Q: What does r²SCAN+rVV10//rev-vdW-DF2 give for the reaction Ru(PF3)3* → Ru(PF3)2* + PF3* on Al-terminated RuAl(100) (remark: the same calculation in rev-vdW-DF2 missed its lab check; the barrier may be too low, as DFT didn't follow the whole path)?
A: The activation barrier from the adsorbed reactant is 1.58 eV.

Task: estimate the r²SCAN+rVV10//rev-vdW-DF2 result for the reaction SiHCl3* → SiHCl2* + Cl* on Si-terminated NbSi2(10-12) (remark: the same calculation in rev-vdW-DF2 missed its lab check; the path may rise further; only an estimate, as no saddle converged).
Answer: activation barrier from the adsorbed reactant 0.03 eV and energy of the transition state relative to the gas-phase reactant -0.37 eV

Q: What does r²SCAN+rVV10//rev-vdW-DF2 give for the Mo(CH₃NCH₂)* → Mo* + CH₃NCH₂* step on silicon-terminated Mo₃Si(110) (remark: the same calculation in rev-vdW-DF2 missed its lab check)?
A: The activation barrier from the adsorbed reactant is 1.17 eV.

Q: What does RPBE//rev-vdW-DF2 give for the surface reaction Al(CH₃CH(CH₂)CH₃)2(acac)(ads) → Al(CH₃CH(CH₂)CH₃)2(ads) + acac(ads) on Al/Sc-terminated Al₃Sc(111) (acac: acetylacetonate) (remark: DFT didn't follow the whole path; the reactant is unbound in this method, so this means little)?
A: The activation barrier from the adsorbed reactant is 0.38 eV.

Task: estimate the r²SCAN+rVV10//rev-vdW-DF2 result for the reaction Al(Me-amd)(CH3)* → Al(Me-amd)* + CH3* on Ni(111) (Me-amd: N,N'-dimethylacetamidinate) (remark: the same calculation in rev-vdW-DF2 missed its lab check).
Answer: activation barrier from the adsorbed reactant 0.44 eV

Q: What does optB88-vdW//rev-vdW-DF2 give for the reaction CoO(Cp)* → CoO* + (Cp)* on Co(0001) (remark: the same calculation in rev-vdW-DF2 missed its lab check; the saddle has no imaginary mode on a rigid slab; the barrier may be far too high, as the path may not begin at the reactant's lowest pose)?
A: The activation barrier from the adsorbed reactant is 0.89 eV.

Q: What does RPBE//rev-vdW-DF2 give for the reaction SiCl3CH2CHCH2* → SiCl2CH2CHCH2* + Cl* on Ni/Si-terminated NiSi(111)?
A: The activation barrier from the adsorbed reactant is 1.11 eV and the energy of the transition state relative to the gas-phase reactant is 0.54 eV.

Q: What does RPBE//rev-vdW-DF2 give for the SiHF₂(a) → SiF₂(a) + H(a) step on the C49-TiSi₂(021) slab terminated by Si (bulk cell with a < c < b) (remark: the barrier may be too low, as DFT didn't follow the whole path)?
A: The activation barrier from the adsorbed reactant is 0.56 eV.